According to transition-state theory on r2SCAN+rVV10, one adsorbed Mg atom on an Pt(111) substrate (remark: this method missed its lab check on barriers; the program warned about an electronic state; only a scale, as the barrier is under 3 kT) has a hopping rate per path in the easiest direction at 400 °C of 2.9e+11 s⁻¹. According to r2SCAN meta-GGA, cleavage along a (111) plane doped with Ru at Co sites in cubic CoSi$_{2}$ (Fm-3m) (CaF2-type structure, Ru areal density 2.05 nm⁻² or 1 per 4 in-plane primitive cells, neutral supercell, cut between layers spaced 1.53 Å, Si outermost on both faces) has an unrelaxed E$_{sep}$ (opening δ = 0.25 Å) of 0.400 J/m^2, an unrelaxed E$_{sep}$ (opening δ = 0.41 Å) of 0.855 J/m^2, an unrelaxed E$_{sep}$ (opening δ = 0.45 Å) of 0.971 J/m^2, an unrelaxed E$_{sep}$ (opening δ = 0.65 Å) of 1.533 J/m^2, an unrelaxed E$_{sep}$ (opening δ = 0.9 Å) of 2.118 J/m^2 and an unrelaxed E$_{sep}$ (opening δ = 1.4 Å) of 2.835 J/m^2. According to ωB97X-D3(BJ), the gas-phase protolysis Ta(OH)I4 + H2O → Ta(OH)2I3 + HI has an entropy of activation at 298 K and 1 bar (singlet pathway, from separated reactants) of -158.5 J/(mol K) and a zero-point energy correction to the activation enthalpy from separated reactants (singlet pathway) of -6.6 kJ/mol. At the r2SCAN on r2SCAN+rVV10 geometries level, hexagonal 2H-MoS$_{2}$ (P63/mmc) with Mo sites 3.12% occupied by V (5.8×10²⁰ dopants/cm³) (layered crystal in bulk form, neutral dopant superlattice, r2SCAN+rVV10 cell parameters of the undoped host, SOC excluded) (remark: the same calculation in HSE06 missed its lab check) shows an optical m* (undoped host, RBA, same hole density p) of 0.845 m₀ and an unscreened Drude plasma frequency of the pure host with equivalent rigid-band hole doping of 0.970 eV.